Simulation summary

PBEsol predicts that monoclinic InScLa2O6 (P2_1/c, no. 14) (biaxially strained by +1.2% in the (001) plane) has a hole mass (harmonic mean over directions) of 1.201 m_e, an energy relative to the unstrained cell of 3.225 meV/atom and a mean in-plane stress, positive in tension of 3.172 GPa.
PBE gives Ga2Al2P3As (Amm2) (-1.2% uniaxial strain along [010]) (remark: without LO-TO splitting) a highest zone-center phonon frequency of 428 cm⁻¹.
PBEsol predicts that monoclinic SiSn (C2/c, no. 15) has a density of states within about 0.2 eV of the Fermi level of 0.271 states/eV per atom.
PBE+D3(BJ) predicts that hexagonal ReMo2NbS8 (P-6m2, no. 187) (biaxially strained by -0.8% in the (0001) plane) has a lattice constant a of 3.177 Å, a lattice constant c of 23.79 Å, a density of 5.810 g/cm³, a mean distance to the nearest neighbour of 2.409 Å, a shortest distance from S to its first shell of neighbours of 2.387 Å and a longest distance from S to its first shell of neighbours of 2.439 Å.
PBEsol gives orthorhombic Ni3Co (Cmmm, no. 65) ((001) biaxial strain, ε_∥ = +2%, ε_⊥ = 0) a calculated band gap of 0.00 eV.
PBE predicts that CsCl-type thallium(I) chloride has a calculated smallest direct gap of 2.198 eV. In the lab, it shows a smallest direct gap of 3.42 eV.
PBEsol predicts that orthorhombic VGaS4 (Cmcm, no. 63) (biaxially strained by +1.6% in the (001) plane) has a volume of 20.7 Å³ per atom.
HSE06 predicts that rhombohedral AlB2N3 (R32, no. 155) has a calculated smallest direct gap of 3.472 eV.
SevenNet-l3i5 (machine-learned potential) gives hexagonal TiCo6SiGe5 (P6mm, no. 183) a volume of 12.8 Å³ per atom.
LDA gives monoclinic HfLa2PbO6 (P2_1/c, no. 14) a volume of 14.9 Å³ per atom.
r2SCAN gives monoclinic Si7C4Ge3 (Cm, no. 8) (+3% [001] uniaxial strain) a density of states within about 0.4 eV of the Fermi level of 0.122 states/eV per atom.
PBEsol predicts that a nanosheet of ReTe2 (rhenium ditelluride) (remark: without LO-TO splitting) has a highest zone-center phonon frequency of 230 cm⁻¹.
rSCAN gives hexagonal Zn2MgO3 (P6_3mc, no. 186) (remark: doubtful: it includes the strain energy of another functional's geometry) a formation energy of -2.09 eV per atom.
PBEsol predicts that orthorhombic Ti8Hf (Amm2, no. 38) (biaxially strained by -1% in the (001) plane) has a longest distance from Hf to its first shell of neighbours of 3.064 Å and a strain normal to the (001) plane of 0.742 %.
PBEsol predicts that monoclinic GeSi5C5Sn (Pm, no. 6) (biaxially strained by +2% in the (001) plane) has a density of states within about 0.4 eV of the Fermi level of 0.105 states/eV per atom, an energy relative to the unstrained cell of 10.22 meV/atom and a mean in-plane stress, positive in tension of 6.518 GPa.
PET-OMAD-S (machine-learned potential) predicts that orthorhombic Al4PAs3 (Amm2, no. 38) has a volume of 22.2 Å³ per atom.
PBE+D3(BJ) gives trigonal MoWS3Se (P3m1, no. 156) a lowest optical phonon at the zone centre (negative if imaginary) of 30.76 cm⁻¹, a mean electronic relative permittivity of 12.62 and a long-wavelength refractive index (mean over directions) of 3.553.
PBEsol predicts that monoclinic PdCo3 (C2/m, no. 12) (in the ferromagnetic phase) has a volume of 11.6 Å³ per atom.
PET-MAD-S 1.6+D3(BJ) (machine-learned potential) gives rhombohedral In6BAs7 (R3m, no. 160) (remark: without LO-TO splitting) a highest zone-center phonon frequency of 622 cm⁻¹.
PBE gives a nanosheet of Ta3S5Te (in-plane ε_xx = ε_yy = +4%) (remark: doubtful) a work function of 5.18 eV.
PBE predicts that orthorhombic WHfO5 (Pmn2_1, no. 31) ((010) biaxial strain, ε_∥ = +2%, ε_⊥ = 0) has a mean distance to the nearest neighbour of 1.917 Å, a shortest distance from Hf to its first shell of neighbours of 1.990 Å and a longest distance from Hf to its first shell of neighbours of 2.233 Å.
PBEsol predicts that SnSi2O6 (C2) (+0.75% biaxial strain in the (001) plane) has a longest distance from O to its first shell of neighbours of 1.648 Å and a strain normal to the (001) plane of -0.298 %.
PBEsol gives a nanosheet of Mo4Se7S (remark: doubtful) an ionization potential of 5.34 eV.
r2SCAN predicts that hexagonal GeSe (germanium monoselenide) (P6_3mc, no. 186) (pressure: 2 GPa) has an enthalpy relative to the rocksalt structure of 189.0 meV/atom.
PET-OMat-S (machine-learned potential) predicts that monoclinic Ga3In3N4As2 (Cm, no. 8) (biaxially strained by +3% in the (001) plane) has a volume of 18.3 Å³ per atom.
r2SCAN predicts that hexagonal W2NbC3 (P-6m2, no. 187) (P3m1 configuration, 33% heteroatomic pairs) (remark: doubtful: the cells may differ in a second way, such as a distortion that only some of them made, so their differences needn't come from the stated change) has an energy relative to the P3m1 order with 17% unlike pairs of -420.7 meV/atom.
LDA (VWN) gives barium metal-I a density of states within about 0.2 eV of the Fermi level of 1.232 states/eV per atom and a mean Fermi velocity of 3.926 10⁵ m/s.
GFN1-xTB (tight binding) predicts that monoclinic GeSi2N4 (Pm, no. 6) (+1% [100] uniaxial strain) has a volume of 11.9 Å³ per atom.
PBEsol gives SnGeO4 (Cmmm) a density of 6.546 g/cm³, a mean distance to the nearest neighbour of 1.929 Å, a lattice constant a of 6.451 Å, a lattice constant b of 6.563 Å, a lattice constant c of 3.060 Å and a mean distance from the Sn site to its 6 nearest neighbours of 2.050 Å.
PBEsol predicts that cubic Mo3Ta (Pm-3m, no. 221) has a density of states within about 0.2 eV of the Fermi level of 1.542 states/eV per atom and a mean Fermi velocity of 3.340 10⁵ m/s.
PBE gives orthorhombic PbSiGe2 (Pmm2, no. 25) (+1.6% [100] uniaxial strain) a calculated band gap of 0.00 eV.
PBEsol predicts that MgZn2-type Os2Sc has a volume of 16.2 Å³ per atom.